First-principles data

According to PBE, cubic SrTiO3 (space group Pm-3m) (+1.6% uniaxial strain along [111]) has an E_strained − E_unstrained of 2.356 meV/atom and a longitudinal stress in uniaxial tension (+) or compression (−) of 4.191 GPa.

According to PET-OMAD-S (machine-learned potential), ScCu₂PS₂ (space group I4/mmm) (uniaxial [100] strain of -3%, laterally clamped) has an E_strained − E_unstrained of 6.950 meV/atom and a longitudinal stress in uniaxial tension (+) or compression (−) of -4.240 GPa.

At the MACE-MPA-0 (machine-learned potential) level, δ-MoN (space group P6₃mc) (-1% [0001] uniaxial strain) shows an E_strained − E_unstrained of 1.821 meV/atom and a longitudinal stress in uniaxial tension (+) or compression (−) of -5.877 GPa.

According to PBEsol, Sn4S5Se3 (space group Cm) (-3% biaxial strain in the (100) plane) has an E_strained − E_unstrained of 10.67 meV/atom and a half-trace of the in-plane stress tensor (compression negative) of -2.462 GPa.